DFT results

Crystal; System; Theory; Remark; Result
a-InGaZnO (In:Ga:Zn = 4:1:1); "In atom (with a share of the trapped electrons; neighbours O at 2.05, 2.12 and 2.18 Å; nearest metal In at 2.81 Å; 3.8 Å from the defect) at interstitial H (charge -1; as a hydroxyl; nearest metals In at 2.6 Å, In at 2.6 Å, In at 2.7 Å, Ga at 3.1 Å and In at 3.1 Å)"; HSE06 on r2SCAN geometries; "such values missed their lab check, which had only other elements; a learned potential made the glass; metals trap two of the electrons, and in HSE06 such forms are almost never as stable as charge +1; includes a lasting rearrangement of the glass"; "¹¹⁵In nuclear quadrupole coupling constant (C_Q) -291 MHz; η (EFG) 0.66"
aqueous cleavage of the Si-N bond of SiCl(OH)2-NHSiH3 (a cluster model of nitride with leftover Cl) by two HF; 3 more waters included explicitly, 1 mol dm⁻³ etchant with its components already associated, proceeds associatively; ωB97M-V/C-PCM//B3LYP-D4; this method missed its lab check; "G_rel of the reactant complex (RC) at 25 °C, with the infinitely separated reactants set to zero 32.3 kJ mol⁻¹; ΔG(separated reactants → TS1) for Si-F formation with 2 H transfers at 25 °C 57.4 kJ mol⁻¹; G_rel of the 1st intermediate (adduct, T = 25 °C, referenced to separated reactants) 17.6 kJ mol⁻¹; G(TS2) − G(separated reactants) for H transfer at 25 °C 18.5 kJ mol⁻¹; ΔG(IM2) relative to isolated reactants (adduct, T = 25 °C) -20.0 kJ mol⁻¹; ΔG‡ for Si-N bond cleavage via TS3 measured from the separated reactants at 25 °C 5.9 kJ mol⁻¹"
bixbyite La₂O₃; fluorine interstitial (Fᵢ); r2SCAN meta-GGA; the guest may have taken a host atom's site; QTAIM charge of the F atom with the defect in the +1 charge state -0.83 e
the reaction Al(C2H5)3Cl* → Al(C2H5)3* + Cl* on Al-terminated NiAl(100); -; harmonic transition-state theory on r2SCAN+rVV10//rev-vdW-DF2; the same calculation in rev-vdW-DF2 missed its lab check on barriers; "log10 k_fwd (s⁻¹) at 200 °C 5.8; log10 k_fwd (s⁻¹) at 300 °C 7.1; log10 k_fwd (s⁻¹) at 400 °C 8.1; log10 of the reverse rate coefficient in s⁻¹ per surface site at 300 °C, for unit coverages of the reacting species 5.6"
H₃PO₄-assisted Si-N hydrolysis step in aqueous etching of SiBN (modeled by the SiF₃-NHBH₂ cluster); 3 additional explicit water molecules, 1 M etchant, associative mechanism; ωB97M-V/C-PCM//B3LYP-D4; "this method missed its lab check; ωB97M-V's Si-N barriers are far below those from measured etch rates"; "effective activation Gibbs energy at 25 °C (maximum rise above the lowest preceding minimum, reactants included) 79.5 kJ mol⁻¹; base-10 logarithm of the per-bond Eyring rate in s⁻¹ at 25 °C and an etchant concentration of 1 mol L⁻¹ -1.1"
Ga vacancy with added 3 H near the interface of Al2O3 on As-terminated In0.5Ga0.5As(001); 5.4 Å into the In₀.₅Ga₀.₅As from its upper (001) interface with Al₂O₃, arsenic-terminated (interface 1); r2SCAN meta-GGA; "one site in one model; this method missed its lab check"; "equilibrium As-H bond length, charge state 0 1.523 Å; harmonic As–H stretching wavenumber in charge state 0 2052 cm^-1; anharmonic As-H stretch wavenumber, charge state 0 1925 cm^-1; harmonic As–D stretching frequency, charge state 0 1461 cm^-1; As-D stretch frequency including anharmonicity, defect charge 0 1398 cm^-1"
ScI₂* + H* ⟶ ScI* + HI* on the mixed Sc-Si termination of ScSi(010) with axes c < a < b; -; harmonic transition-state theory on optB88-vdW//rev-vdW-DF2; "the same calculation in rev-vdW-DF2 missed its lab check on barriers; close to its periodic image, so may depend on the cell's size; a lower minimum lies just before the saddle; no saddle, and the path may rise further"; "log10 of the forward rate constant in s⁻¹ at 200 °C, per site at unit coverages -19.7; log10 of the forward rate constant in s⁻¹ at 300 °C, per site at unit coverages -13.7; log10 of the forward rate constant in s⁻¹ at 400 °C, per site at unit coverages -9.6"
a shorted capacitor of polar (Pca21) HfO2 (001) between Rh(111) electrodes; 8 cation planes thick, fcc Rh strained to fit the film, abrupt single-domain model, polarization counted from cubic fluorite; LDA on r2SCAN+rVV10 geometries; "the same calculation in r2SCAN+rVV10 missed its lab check; the electrode is strained by up to 5.8%; includes any change in the interface's bonding"; change in the interfacial barrier E_C − E_F on ferroelectric switching (P away from minus toward the electrode) -0.66 eV